Simulation summary

Within PBEsol on HSE06 geometries, P on N's site in wurtzite GaN (space group P63mc) (charge +1, spin 1/2, about C1 symmetry, nucleus: Ga with 3 N at 1.90 to 1.92 Å and 1 P at 2.29 Å, 2.29 Å from the atom with the most spin) (remark: the isotropic part lacks core polarization) is found to have a gallium-69 contact hyperfine constant of -37.8 MHz and an anisotropic part (A∥ − a_iso)/2 of the ⁶⁹Ga hyperfine interaction of 16.5 MHz.

Al incorporated on the Ga sublattice paired with an O interstitial in monoclinic Ga2O3 (charge -1, spin 1/2, on the Ga site with 6 O at a mean 2.00 Å, about C1 symmetry, nucleus: Ga with 6 O at 1.93 to 2.15 Å, 2.54 Å from the atom with the most spin) was studied in PBEsol on HSE06 geometries (remark: this charge is never the stable one; the isotropic part lacks core polarization), where its gallium-69 contact hyperfine constant equals -22.9 MHz and its anisotropic part (A∥ − a_iso)/2 of the ⁶⁹Ga hyperfine interaction equals -0.43 MHz.

Within HSE06, F on O's site next to N on O's site in InGaZnO4 (space group P2/m) (Ga and Zn ordered in rows, charge +1, spin 1/2, on the O site with 2 Ga and 2 Zn at a mean 2.03 Å and the O site with 3 In and 1 Zn at a mean 2.12 Å, about Cs symmetry, nucleus: Ga with 4 O at 1.87 to 2.21 Å and 1 N at 1.92 Å, 1.92 Å from the atom with the most spin, mean of 2 alike) (remark: the isotropic part lacks core polarization) is found to have a gallium-69 contact hyperfine constant of -123 MHz and an anisotropic part (A∥ − a_iso)/2 of the ⁶⁹Ga hyperfine interaction of 1.48 MHz.